GaAl3As3Sb in R3m by DFT (PBEsol) -> elastic tensor component C13 34.74 GPa, elastic tensor component C33 129.1 GPa, elastic tensor component C44 32.85 GPa, Hill-averaged Poisson ratio 0.264, Vickers hardness predicted by an empirical model 5.565 GPa, isotropic aggregate VP 5.202 km/s
SrMgZn2 in R-3m, rhombohedral by r2SCAN meta-GGA -> theoretical E_gap 0.00 eV
Mg2AgInSe4 in I-42m, at 2 GPa by r2SCAN meta-GGA -> theoretical E_gap 1.81 eV
SrPdH4 in Immm, orthorhombic, +4.5% [001]/[100] shear strain by DFT (PBEsol) -> energy relative to the unstrained structure 0.921 meV/atom, shear stress τ 0.554 GPa
Ba3MgN2O in P4/mmm by HSE06 hybrid DFT -> electron effective mass 0.26 m0
ordered Zn1.5Cd0.5As2O7 in P1, triclinic by DFT (PBEsol) -> electron effective mass 0.29 m0
MgY3N in Pmmm, orthorhombic by r²SCAN+SOC -> E_f -0.78 eV per atom
Mo2IrNi in Pmmm by r2SCAN meta-GGA -> electronic density of states near the Fermi level (within about 0.2 eV) 0.675 states/eV per atom, average Fermi velocity 3.996 10⁵ m/s, G_Hill 138.9 GPa, VRH Young's modulus 359.9 GPa, Hill-averaged Poisson ratio 0.295, isotropic aggregate VP 6.026 km/s
ScAuGe in F-43m, +0.8% uniaxial strain along [111] by PET-OMAD-S (machine-learned potential) -> energy relative to the unstrained structure 0.541 meV/atom, uniaxial stress (tension positive) 1.120 GPa
half-Heusler LiMgAs by PET-OMAD-S (machine-learned potential) (remark: without LO-TO splitting) -> top zone-centre optical mode 318 cm^-1
Co3Ag2Cu in C2/m, monoclinic, constrained to the Co3Ag2Al lattice by rev-vdW-DF2 -> electronic density of states near the Fermi level (within about 0.2 eV) 0.908 states/eV per atom, spin polarisation of the electronic states near the Fermi level -66.06 %, highest spin moment of any atom 1.664 μ_B
ordered Mg0.2Cd0.8S0.2Se0.8 in R3m, rhombohedral by r2SCAN meta-GGA -> E_f -0.91 eV per atom